Computed values

Crystal, Space group, Method, Formation energy of a 5 nm nanoparticle from MLIP-relaxed slabs (no DFT relaxation) [eV/atom]
Ta2CuLiS4, "R-3m, No. 166", "BEEF-vdW, with faces that a learned potential relaxed and DFT didn't", -0.833